Relaxed structures from a DFT study of Cl on C's site at the Si core of the Frank partial of vacancy type in SiC (P63mc)

They can include metastable forms and reference structures, such as a clean host or a free molecule. Learned potentials proposed many of the starting structures, and made any amorphous part.

The defect in the perfect supercell (C383ClSi384, charge -1), relaxed in r2SCAN:
768
Lattice="15.992 -20.1532 0 15.992 20.1532 0 0 0 12.3107" pbc="T T T"
C 16.008 -18.186 0.027
C 17.775 -15.726 0
C 10.658 -13.222 -0.001
C 21.325 -13.221 0
Si 19.547 -12.59 -0.001
C 8.883 -10.7 0
C 14.215 -10.697 0
C 19.547 -10.697 0
Si 10.659 -10.076 0
Si 15.991 -10.075 -0.001
Si 21.324 -10.075 0
C 10.661 -8.187 0.001
C 15.992 -8.187 0
C 21.323 -8.187 0
Si 7.104 -7.559 0.001
Si 12.437 -7.557 0
Si 17.769 -7.556 0
Si 23.101 -7.557 0
C 7.108 -5.664 0.001
C 12.439 -5.662 0
C 17.769 -5.662 0
C 23.099 -5.663 -0.001
Si 5.321 -5.049 0.01
Si 10.661 -5.04 0.001
Si 15.992 -5.039 0
Si 21.324 -5.039 0
C 5.342 -3.152 -0.001
C 10.665 -3.151 0.001
C 15.993 -3.151 0
C 21.322 -3.151 -0.001
Si 3.565 -2.53 0.007
Si 8.887 -2.522 0.002
Si 14.216 -2.521 0.001
Si 19.547 -2.52 0
Si 24.88 -2.518 -0.001
C 8.891 -0.625 0.001
C 14.217 -0.626 0.001
C 19.544 -0.626 0
C 30.145 -0.643 0.017
Si 10.666 -0.002 0.001
Si 15.993 -0.003 0
Si 21.322 -0.003 -0.001
C 5.345 1.897 0
C 10.666 1.887 0.001
C 15.993 1.884 0
C 21.32 1.886 -0.001
C 26.643 1.89 0.002
Si 7.121 2.525 -0.001
Si 12.442 2.517 0.001
Si 17.769 2.516 0
C 7.114 4.418 0.001
C 12.44 4.41 0
C 17.769 4.409 0
C 23.098 4.412 -0.001
C 28.426 4.427 0.001
Si 10.664 5.036 0
Si 15.993 5.033 0
Si 21.322 5.035 -0.001
C 10.662 6.923 0
C 15.992 6.918 0
C 21.322 6.922 0
Si 8.886 7.558 0
Si 14.216 7.552 0
Si 19.546 7.552 0
Si 24.874 7.558 -0.001
C 14.214 9.441 0
C 19.547 9.442 0
C 8.884 9.451 0
Si 10.662 10.074 0
Si 15.992 10.068 0
Si 21.321 10.072 0
C 15.991 11.947 -0.001
C 10.659 11.961 0
C 21.323 11.957 0
Si 12.44 12.591 0.001
Si 16.02 15.098 0.051
Si 15.098 -17.615 1.537
C 15.099 -15.726 1.543
Si 13.321 -15.106 1.538
Si 18.658 -15.106 1.537
C 13.325 -13.218 1.539
C 18.659 -13.22 1.54
Si 11.547 -12.592 1.538
Si 16.879 -12.593 1.536
C 11.548 -10.697 1.539
C 16.881 -10.698 1.538
C 22.212 -10.699 1.539
Si 13.325 -10.075 1.538
Si 18.657 -10.075 1.539
C 7.995 -8.19 1.54
C 13.326 -8.187 1.539
C 18.657 -8.187 1.539
C 23.988 -8.189 1.539
Si 9.771 -7.558 1.539
Si 15.103 -7.556 1.539
Si 20.435 -7.556 1.539
Si 25.767 -7.558 1.538
C 9.774 -5.663 1.54
C 15.104 -5.662 1.539
C 20.434 -5.663 1.538
C 25.764 -5.664 1.538
Si 7.994 -5.043 1.54
Si 13.327 -5.039 1.539
Si 18.658 -5.039 1.538
Si 23.99 -5.039 1.538
C 8.001 -3.151 1.541
C 13.328 -3.151 1.539
C 18.657 -3.151 1.538
C 23.986 -3.151 1.537
C 29.32 -3.157 1.543
C 2.739 -3.149 1.543
Si 6.221 -2.526 1.542
Si 11.552 -2.521 1.54
Si 16.881 -2.521 1.539
Si 22.212 -2.52 1.538
Si 27.545 -2.52 1.538
Cl 0.893 -0.61 1.541
C 6.233 -0.623 1.544
C 11.553 -0.626 1.54
C 16.88 -0.627 1.539
C 22.208 -0.626 1.538
C 27.535 -0.621 1.541
Si 8.009 -0.001 1.542
Si 13.329 -0.003 1.54
Si 18.657 -0.003 1.538
Si 23.987 -0.002 1.536
Si 29.306 0.013 1.531
Si 2.957 0.107 1.55
C 2.695 1.92 1.546
C 8.004 1.89 1.541
C 13.329 1.885 1.539
C 18.656 1.885 1.538
C 23.982 1.888 1.538
C 29.315 1.9 1.535
Si 4.481 2.549 1.543
Si 9.78 2.519 1.54
Si 15.105 2.516 1.539
Si 20.434 2.516 1.538
Si 25.76 2.518 1.537
C 4.452 4.431 1.541
C 9.777 4.413 1.54
C 15.104 4.409 1.539
C 20.433 4.41 1.538
C 25.762 4.415 1.538
Si 8.002 5.041 1.54
Si 13.328 5.034 1.539
Si 18.657 5.033 1.538
Si 23.986 5.037 1.538
C 7.998 6.928 1.54
C 13.326 6.92 1.539
C 18.657 6.919 1.539
C 23.986 6.926 1.538
Si 6.222 7.562 1.539
Si 11.549 7.553 1.539
Si 16.88 7.551 1.539
Si 22.21 7.555 1.539
C 11.545 9.442 1.539
C 16.88 9.441 1.539
C 22.211 9.448 1.539
Si 7.998 10.077 1.539
Si 13.323 10.064 1.539
Si 18.658 10.068 1.539
Si 23.985 10.076 1.539
C 13.317 11.94 1.539
C 18.659 11.948 1.54
Si 15.093 12.574 1.539
Si 20.433 12.595 1.54
C 15.062 14.44 1.539
C 20.427 14.477 1.54
Si 13.323 15.098 1.541
Si 18.586 15.099 1.541
Si 16.88 16.896 1.54
Si 16.025 15.098 3.023
C 15.983 -18.233 3.099
Si 17.776 -17.62 3.091
C 17.769 -15.733 3.078
Si 15.987 -15.105 3.076
C 10.659 -13.224 3.077
C 15.992 -13.219 3.078
C 21.326 -13.221 3.079
Si 14.213 -12.59 3.077
Si 19.547 -12.591 3.079
C 8.883 -10.701 3.078
C 14.215 -10.696 3.078
C 19.547 -10.697 3.078
Si 10.659 -10.075 3.077
Si 15.992 -10.074 3.077
Si 21.324 -10.075 3.078
C 10.661 -8.187 3.078
C 15.992 -8.186 3.077
C 21.323 -8.187 3.078
Si 7.104 -7.558 3.078
Si 12.437 -7.557 3.078
Si 17.769 -7.556 3.077
Si 23.101 -7.557 3.077
C 7.108 -5.664 3.079
C 12.439 -5.662 3.078
C 17.769 -5.662 3.077
C 23.099 -5.663 3.077
Si 5.321 -5.048 3.071
Si 10.661 -5.04 3.078
Si 15.992 -5.039 3.078
Si 21.324 -5.039 3.077
Si 26.655 -5.041 3.079
C 5.342 -3.152 3.085
C 10.665 -3.151 3.079
C 15.993 -3.151 3.078
C 21.321 -3.151 3.077
C 26.65 -3.151 3.076
Si 3.567 -2.528 3.077
Si 8.888 -2.522 3.08
Si 14.216 -2.521 3.078
Si 19.546 -2.52 3.077
Si 24.876 -2.52 3.076
C 3.588 -0.614 3.108
C 8.892 -0.625 3.082
C 14.217 -0.626 3.078
C 19.544 -0.626 3.077
C 24.87 -0.625 3.077
C 30.183 -0.615 3.087
Si 5.376 0.006 3.099
Si 10.667 -0.002 3.08
Si 15.993 -0.003 3.078
Si 21.321 -0.002 3.076
Si 26.645 0.001 3.073
C 5.348 1.897 3.086
C 10.667 1.887 3.079
C 15.992 1.884 3.078
C 21.319 1.886 3.077
C 26.648 1.891 3.077
Si 7.124 2.525 3.083
Si 12.442 2.517 3.079
Si 17.769 2.516 3.077
Si 23.096 2.518 3.076
Si 28.423 2.527 3.075
C 7.114 4.418 3.08
C 12.44 4.41 3.079
C 17.769 4.408 3.077
C 23.097 4.412 3.076
C 28.426 4.422 3.078
Si 5.338 5.048 3.083
Si 10.665 5.036 3.079
Si 15.993 5.033 3.078
Si 21.322 5.035 3.077
Si 26.649 5.04 3.076
C 10.662 6.923 3.079
C 15.992 6.918 3.078
C 21.322 6.922 3.078
Si 8.887 7.558 3.079
Si 14.216 7.552 3.078
Si 19.545 7.552 3.078
Si 24.874 7.558 3.077
C 14.214 9.441 3.078
C 19.547 9.442 3.079
C 8.884 9.451 3.078
Si 10.662 10.074 3.078
Si 15.992 10.068 3.079
Si 21.321 10.073 3.079
C 15.992 11.948 3.08
C 10.659 11.96 3.078
C 21.323 11.958 3.08
Si 12.439 12.589 3.078
Si 17.775 12.573 3.089
C 17.791 14.439 3.118
C 12.431 14.482 3.081
C 15.956 17.003 3.142
Si 14.212 17.623 3.089
Si 31.843 0.108 3.335
Si 15.084 -17.604 4.643
C 15.098 -15.72 4.62
Si 13.317 -15.105 4.617
Si 18.658 -15.11 4.62
C 13.324 -13.218 4.616
C 18.658 -13.222 4.617
Si 11.546 -12.592 4.616
Si 16.881 -12.589 4.616
C 11.549 -10.697 4.616
C 16.881 -10.696 4.616
C 22.212 -10.699 4.617
Si 7.994 -10.077 4.617
Si 13.325 -10.074 4.616
Si 18.658 -10.074 4.617
C 7.996 -8.189 4.617
C 13.326 -8.186 4.616
C 18.657 -8.186 4.616
C 23.987 -8.189 4.617
Si 9.771 -7.557 4.617
Si 15.103 -7.556 4.616
Si 20.435 -7.556 4.616
Si 25.766 -7.558 4.616
C 9.774 -5.663 4.617
C 15.104 -5.662 4.616
C 20.434 -5.662 4.616
C 25.761 -5.665 4.617
Si 7.995 -5.042 4.617
Si 13.327 -5.039 4.617
Si 18.658 -5.039 4.616
Si 23.988 -5.04 4.616
C 8.003 -3.151 4.62
C 13.329 -3.151 4.617
C 18.657 -3.151 4.616
C 23.985 -3.151 4.615
C 29.308 -3.153 4.62
C 2.664 -3.145 4.616
Si 6.225 -2.527 4.622
Si 11.552 -2.521 4.618
Si 16.881 -2.521 4.616
Si 22.21 -2.52 4.615
Si 27.537 -2.526 4.618
C 6.237 -0.626 4.631
C 11.554 -0.626 4.619
C 16.88 -0.627 4.616
C 22.206 -0.626 4.615
C 27.526 -0.625 4.618
Si 2.676 0.018 4.639
Si 8.01 -0.001 4.624
Si 13.33 -0.003 4.618
Si 18.657 -0.003 4.616
Si 23.983 -0.001 4.614
Si 29.289 0.008 4.638
C 2.671 1.901 4.624
C 8.006 1.889 4.621
C 13.329 1.885 4.618
C 18.656 1.884 4.616
C 23.983 1.888 4.614
C 29.307 1.899 4.62
Si 4.452 2.527 4.624
Si 9.781 2.519 4.62
Si 15.105 2.516 4.617
Si 20.432 2.516 4.615
Si 25.76 2.521 4.614
C 4.445 4.42 4.618
C 9.777 4.413 4.618
C 15.104 4.409 4.617
C 20.433 4.41 4.616
C 25.76 4.416 4.615
Si 8.001 5.04 4.62
Si 13.329 5.035 4.617
Si 18.657 5.033 4.616
Si 23.985 5.037 4.615
C 7.998 6.928 4.618
C 13.327 6.921 4.618
C 18.657 6.919 4.617
C 23.986 6.926 4.616
Si 6.222 7.561 4.619
Si 11.551 7.555 4.617
Si 16.88 7.551 4.617
Si 22.21 7.555 4.617
C 11.549 9.447 4.617
C 16.881 9.441 4.618
C 22.211 9.449 4.617
Si 7.997 10.077 4.617
Si 13.328 10.072 4.616
Si 18.66 10.063 4.622
C 18.663 11.94 4.626
C 13.326 11.955 4.616
Si 15.104 12.595 4.617
Si 20.432 12.59 4.618
C 15.106 14.476 4.611
C 20.439 14.488 4.621
Si 13.337 15.104 4.613
Si 18.657 15.101 4.621
Si 16.869 17.625 4.627
C 0.898 -0.615 4.651
Si 15.987 15.106 6.147
Si 15.984 -20.146 6.2
C 15.986 -18.254 6.155
Si 17.765 -17.625 6.168
C 17.767 -15.73 6.158
Si 15.989 -15.101 6.16
C 10.658 -13.223 6.154
C 15.993 -13.215 6.154
C 21.324 -13.224 6.156
Si 14.213 -12.588 6.155
Si 19.547 -12.591 6.156
C 8.884 -10.7 6.155
C 14.215 -10.694 6.154
C 19.547 -10.697 6.155
Si 10.659 -10.075 6.155
Si 15.992 -10.073 6.155
Si 21.324 -10.075 6.156
C 10.661 -8.187 6.155
C 15.992 -8.185 6.155
C 21.323 -8.187 6.155
Si 7.106 -7.558 6.156
Si 12.438 -7.556 6.155
Si 17.769 -7.556 6.155
Si 23.101 -7.557 6.155
C 7.11 -5.663 6.158
C 12.44 -5.662 6.156
C 17.769 -5.662 6.155
C 23.098 -5.663 6.155
Si 5.33 -5.041 6.157
Si 10.662 -5.04 6.156
Si 15.993 -5.039 6.155
Si 21.323 -5.039 6.155
Si 26.655 -5.042 6.154
C 10.665 -3.151 6.157
C 15.993 -3.151 6.155
C 21.321 -3.151 6.154
C 26.646 -3.153 6.155
C 5.332 -3.149 6.159
Si 3.551 -2.52 6.16
Si 8.889 -2.522 6.159
Si 14.217 -2.521 6.156
Si 19.546 -2.521 6.155
Si 24.873 -2.521 6.155
C 3.558 -0.62 6.164
C 8.894 -0.625 6.161
C 14.217 -0.627 6.156
C 19.543 -0.627 6.154
C 24.866 -0.625 6.153
C 30.201 -0.622 6.153
Si 5.335 0 6.164
Si 10.668 -0.002 6.158
Si 15.993 -0.003 6.156
Si 21.32 -0.003 6.154
Si 26.64 0 6.157
C 5.338 1.89 6.158
C 10.667 1.886 6.158
C 15.993 1.884 6.156
C 21.318 1.886 6.153
C 26.644 1.891 6.153
Si 7.114 2.52 6.158
Si 12.442 2.517 6.157
Si 17.769 2.516 6.155
Si 23.095 2.518 6.153
Si 28.418 2.527 6.16
C 7.111 4.415 6.156
C 12.44 4.411 6.156
C 17.769 4.408 6.155
C 23.096 4.412 6.154
C 28.423 4.423 6.153
Si 5.334 5.041 6.159
Si 10.665 5.037 6.157
Si 15.993 5.034 6.156
Si 21.321 5.035 6.154
Si 26.647 5.041 6.154
C 10.662 6.924 6.156
C 15.992 6.919 6.156
C 21.322 6.921 6.155
Si 8.887 7.559 6.157
Si 14.216 7.554 6.156
Si 19.546 7.551 6.157
Si 24.874 7.559 6.155
C 14.216 9.446 6.156
C 19.549 9.44 6.159
C 8.885 9.451 6.156
Si 10.663 10.075 6.156
Si 15.994 10.072 6.156
Si 21.322 10.073 6.156
C 10.661 11.962 6.155
C 15.994 11.956 6.157
C 21.324 11.961 6.157
Si 12.441 12.592 6.154
Si 17.77 12.59 6.156
C 12.436 14.484 6.153
C 17.77 14.487 6.16
C 15.99 17.002 6.165
Si 14.212 17.627 6.156
Si 15.1 -17.612 7.689
C 15.094 -15.72 7.688
Si 13.319 -15.103 7.691
Si 18.657 -15.108 7.697
C 13.324 -13.215 7.692
C 18.659 -13.22 7.694
Si 11.546 -12.591 7.694
Si 16.88 -12.589 7.695
C 11.548 -10.696 7.694
C 16.881 -10.695 7.694
C 22.212 -10.699 7.694
Si 7.995 -10.077 7.694
Si 13.325 -10.074 7.694
Si 18.658 -10.074 7.694
C 7.997 -8.189 7.695
C 13.327 -8.186 7.694
C 18.658 -8.186 7.694
C 23.988 -8.189 7.694
Si 9.772 -7.557 7.695
Si 15.103 -7.556 7.694
Si 20.435 -7.556 7.694
Si 25.767 -7.558 7.694
C 9.775 -5.662 7.695
C 15.104 -5.662 7.694
C 20.434 -5.662 7.694
C 25.763 -5.664 7.694
Si 7.997 -5.04 7.695
Si 13.327 -5.039 7.695
Si 18.658 -5.039 7.694
Si 23.989 -5.039 7.694
C 7.999 -3.15 7.696
C 13.329 -3.151 7.695
C 18.657 -3.151 7.694
C 23.983 -3.151 7.693
C 29.312 -3.163 7.69
C 2.665 -3.147 7.699
Si 6.219 -2.522 7.698
Si 11.553 -2.521 7.695
Si 16.881 -2.521 7.694
Si 22.21 -2.52 7.693
Si 27.54 -2.522 7.693
C 0.882 -0.617 7.707
C 6.226 -0.624 7.698
C 11.555 -0.626 7.696
C 16.88 -0.627 7.694
C 22.204 -0.626 7.692
C 27.528 -0.624 7.687
Si 2.656 0.001 7.706
Si 8.001 -0.002 7.697
Si 13.33 -0.003 7.695
Si 18.657 -0.003 7.694
Si 23.981 -0.002 7.693
Si 29.304 -0.002 7.69
C 2.673 1.893 7.695
C 8.001 1.888 7.697
C 13.33 1.885 7.695
C 18.656 1.884 7.694
C 23.978 1.888 7.69
C 29.311 1.896 7.692
Si 4.445 2.52 7.696
Si 9.777 2.518 7.696
Si 15.106 2.516 7.695
Si 20.433 2.516 7.693
Si 25.754 2.519 7.691
C 4.444 4.417 7.695
C 9.775 4.413 7.695
C 15.104 4.409 7.695
C 20.433 4.41 7.694
C 25.759 4.416 7.691
Si 7.999 5.039 7.695
Si 13.329 5.035 7.695
Si 18.657 5.033 7.694
Si 23.985 5.037 7.693
C 7.997 6.927 7.695
C 13.327 6.922 7.695
C 18.657 6.918 7.694
C 23.986 6.926 7.693
Si 6.221 7.56 7.695
Si 11.552 7.557 7.695
Si 16.881 7.552 7.694
Si 22.21 7.555 7.694
C 11.55 9.449 7.695
C 16.882 9.444 7.695
C 22.212 9.449 7.694
Si 7.998 10.077 7.694
Si 13.329 10.074 7.695
Si 18.658 10.071 7.695
C 13.327 11.959 7.694
C 18.659 11.958 7.695
Si 15.106 12.594 7.695
Si 20.433 12.594 7.695
C 15.104 14.485 7.695
C 20.435 14.49 7.696
Si 13.327 15.105 7.692
Si 18.651 15.113 7.697
Si 16.873 17.637 7.703
C 16.007 -18.223 9.188
Si 17.765 -17.617 9.222
C 17.771 -15.724 9.235
Si 15.983 -15.113 9.237
C 10.657 -13.221 9.232
C 15.992 -13.219 9.231
C 21.324 -13.224 9.233
Si 14.214 -12.591 9.233
Si 19.547 -12.591 9.233
C 8.883 -10.7 9.233
C 14.215 -10.696 9.232
C 19.547 -10.697 9.233
Si 10.659 -10.075 9.233
Si 15.991 -10.074 9.233
Si 21.324 -10.074 9.233
C 10.661 -8.187 9.233
C 15.992 -8.186 9.233
C 21.323 -8.187 9.233
Si 7.106 -7.559 9.233
Si 12.437 -7.557 9.233
Si 17.769 -7.556 9.233
Si 23.101 -7.556 9.233
C 7.111 -5.664 9.233
C 12.44 -5.662 9.233
C 17.769 -5.662 9.233
C 23.098 -5.663 9.232
Si 5.331 -5.042 9.236
Si 10.662 -5.04 9.234
Si 15.993 -5.039 9.233
Si 21.324 -5.039 9.233
Si 26.657 -5.039 9.233
C 5.333 -3.151 9.235
C 10.665 -3.151 9.234
C 15.993 -3.151 9.233
C 21.321 -3.151 9.233
C 26.648 -3.151 9.23
Si 3.552 -2.521 9.24
Si 8.888 -2.522 9.234
Si 14.217 -2.521 9.234
Si 19.546 -2.52 9.233
Si 24.876 -2.519 9.231
C 3.563 -0.621 9.238
C 8.892 -0.625 9.233
C 14.217 -0.627 9.234
C 19.544 -0.627 9.233
C 24.866 -0.625 9.228
C 30.181 -0.644 9.197
Si 5.334 0.001 9.232
Si 10.667 -0.002 9.234
Si 15.993 -0.003 9.233
Si 21.321 -0.003 9.232
Si 26.646 0 9.231
C 5.336 1.891 9.236
C 10.666 1.886 9.234
C 15.993 1.884 9.233
C 21.32 1.886 9.232
C 26.637 1.891 9.223
Si 7.111 2.52 9.235
Si 12.442 2.517 9.233
Si 17.769 2.516 9.233
Si 23.097 2.517 9.232
Si 28.408 2.535 9.228
C 7.111 4.415 9.234
C 12.44 4.411 9.233
C 17.769 4.408 9.233
C 23.098 4.412 9.232
C 28.422 4.429 9.224
Si 5.333 5.041 9.233
Si 10.664 5.037 9.233
Si 15.993 5.034 9.233
Si 21.322 5.034 9.232
Si 26.649 5.042 9.23
C 10.662 6.924 9.233
C 15.992 6.919 9.233
C 21.323 6.921 9.232
Si 8.887 7.559 9.233
Si 14.216 7.554 9.233
Si 19.546 7.551 9.232
Si 24.874 7.559 9.232
C 14.215 9.446 9.233
C 19.548 9.44 9.23
C 8.885 9.452 9.233
Si 10.663 10.076 9.233
Si 15.994 10.072 9.233
Si 21.322 10.072 9.232
C 10.661 11.962 9.233
C 15.993 11.955 9.233
C 21.325 11.96 9.232
Si 12.441 12.594 9.234
Si 17.77 12.589 9.235
C 12.437 14.486 9.233
C 17.77 14.485 9.232
Si 15.988 15.108 9.244
C 15.99 16.998 9.232
Si 14.209 17.626 9.228
Si 31.939 0.041 9.262
Si 15.084 -17.687 10.744
C 0.937 -0.644 10.74
Si 29.342 0.036 10.745
C 15.094 -15.74 10.76
Si 13.328 -15.114 10.766
Si 18.66 -15.106 10.771
C 13.323 -13.22 10.77
C 18.66 -13.218 10.772
Si 11.548 -12.593 10.771
Si 16.879 -12.593 10.771
C 11.548 -10.697 10.772
C 16.881 -10.697 10.772
C 22.212 -10.699 10.771
Si 7.994 -10.077 10.772
Si 13.325 -10.075 10.772
Si 18.657 -10.075 10.772
C 7.996 -8.189 10.773
C 13.326 -8.186 10.772
C 18.657 -8.187 10.772
C 23.988 -8.189 10.771
Si 9.771 -7.557 10.772
Si 15.103 -7.556 10.772
Si 20.435 -7.556 10.772
Si 25.767 -7.557 10.772
C 9.774 -5.663 10.773
C 15.104 -5.662 10.772
C 20.434 -5.662 10.772
C 25.763 -5.664 10.771
Si 7.995 -5.042 10.774
Si 13.327 -5.039 10.772
Si 18.658 -5.039 10.772
Si 23.99 -5.039 10.771
C 2.669 -3.157 10.78
C 8.003 -3.151 10.772
C 13.329 -3.151 10.772
C 18.657 -3.151 10.772
C 23.987 -3.151 10.771
C 29.31 -3.155 10.768
Si 6.224 -2.527 10.773
Si 11.552 -2.521 10.773
Si 16.881 -2.521 10.772
Si 22.212 -2.52 10.771
Si 27.543 -2.511 10.767
C 6.233 -0.626 10.768
C 11.553 -0.626 10.773
C 16.881 -0.627 10.772
C 22.208 -0.626 10.771
C 27.534 -0.617 10.758
Si 2.666 0.012 10.764
Si 8.007 -0.001 10.771
Si 13.329 -0.003 10.773
Si 18.657 -0.003 10.772
Si 23.987 -0.002 10.77
C 2.666 1.9 10.772
C 8.004 1.888 10.772
C 13.329 1.885 10.772
C 18.657 1.884 10.772
C 23.984 1.888 10.77
C 29.265 1.926 10.76
Si 4.446 2.526 10.771
Si 9.779 2.519 10.772
Si 15.105 2.516 10.772
Si 20.434 2.516 10.771
Si 25.763 2.519 10.769
C 4.447 4.421 10.773
C 9.776 4.413 10.772
C 15.104 4.409 10.772
C 20.433 4.41 10.771
C 25.763 4.416 10.77
Si 8 5.04 10.771
Si 13.328 5.035 10.772
Si 18.657 5.033 10.771
Si 23.987 5.037 10.771
C 7.998 6.927 10.772
C 13.327 6.921 10.772
C 18.657 6.919 10.771
C 23.986 6.926 10.771
Si 6.221 7.561 10.771
Si 11.551 7.555 10.772
Si 16.881 7.551 10.772
Si 22.21 7.555 10.771
C 11.549 9.447 10.772
C 16.881 9.441 10.771
C 22.211 9.448 10.771
Si 7.997 10.078 10.772
Si 13.328 10.073 10.773
Si 18.66 10.063 10.768
C 18.663 11.94 10.765
C 13.325 11.955 10.772
Si 15.104 12.595 10.772
Si 20.433 12.588 10.773
C 15.105 14.473 10.777
C 20.441 14.483 10.771
Si 13.337 15.109 10.775
Si 18.66 15.097 10.772
Si 16.876 17.631 10.771
Si 31.644 0.258 11.728
Si 17.77 -17.615 12.309
Si 15.983 -15.121 12.297
C 15.991 -13.225 12.309
Si 14.214 -12.593 12.308
Si 26.656 -5.038 12.308
C 26.653 -3.149 12.309
C 3.581 -0.615 12.302
C 24.874 -0.624 12.309
Si 5.37 0.007 12.303
Si 26.657 0 12.3
Si 23.098 2.517 12.309
Si 28.415 2.534 12.3
Si 5.338 5.047 12.308
Si 26.651 5.041 12.309
Si 17.774 12.573 12.302
C 17.789 14.439 12.276
C 12.433 14.485 12.309
C 15.956 16.999 12.252
Si 14.211 17.632 12.305
